DFT results

With optB88-vdW//rev-vdW-DF2, we obtain for the reaction Al(CH3)(Cp)* → Al(CH3)* + (Cp)* on Al-terminated Al3Ta(110) (remark: the same calculation in rev-vdW-DF2 missed its lab check; the saddle has no imaginary mode on a rigid slab) a transition-state energy relative to the adsorbed reactant of 0.29 eV.

Calculations on the reaction Ru(C6H6)(chd)* → Ru(cyclo[CH2CHCHCHCHCH])(C6H6)* + H* on Ru(10-15) (chd: 1,3-cyclohexadiene) with RPBE//rev-vdW-DF2 (remark: DFT didn't follow the whole path) yield a transition-state energy relative to the adsorbed reactant of 0.61 eV and a transition-state energy relative to the gas-phase reactant of -0.41 eV.

With RPBE//rev-vdW-DF2, we obtain for the reaction MoO(EtCp)* → Mo(EtCp)* + O* on Mo(110) a transition-state energy relative to the adsorbed reactant of 0.37 eV.

With rev-vdW-DF2, we obtain for the dissociation of adsorbed CH4 into adsorbed CH3 and H on the Al/Rh-terminated RhAl(110) surface (remark: this method missed its lab check) a transition-state energy relative to the adsorbed reactant of 0.80 eV and a transition-state energy relative to the gas-phase reactant of 0.68 eV.

Calculations on decomposition of adsorbed CHCCH to adsorbed CHC and adsorbed CH on the Ir(111) surface with optB88-vdW//rev-vdW-DF2 (remark: the same calculation in rev-vdW-DF2 missed its lab check) yield a transition-state energy relative to the adsorbed reactant of 1.27 eV.

Calculations on the reaction AlH(CH3)Cl* → Al(CH3)Cl* + H* on Al-terminated Al3Ti(110) with r2SCAN+rVV10//rev-vdW-DF2 (remark: the same calculation in rev-vdW-DF2 missed its lab check) yield a transition-state energy relative to the adsorbed reactant of 0.40 eV and a transition-state energy relative to the gas-phase reactant of -1.57 eV.

With optB88-vdW//rev-vdW-DF2, we obtain for the H-transfer step from adsorbed SiH2Cl2 to the Cu(111) surface, SiH2Cl2* → SiHCl2* + H* (remark: the same calculation in rev-vdW-DF2 missed its lab check) a transition-state energy relative to the adsorbed reactant of 0.05 eV and a transition-state energy relative to the gas-phase reactant of -0.31 eV.

Calculations on NH2NH* → NH2* + NH* on N/Ti-terminated TiN(100) with optB88-vdW//rev-vdW-DF2 (remark: the same calculation in rev-vdW-DF2 missed its lab check) yield a transition-state energy relative to the adsorbed reactant of 0.81 eV.